First-principles data

PtAg3Zn4, slab cut parallel to the (110) plane, thickness ≈ 8 Å by DFT (r2SCAN) (remark: doubtful) => E_vac − EF 4.52 eV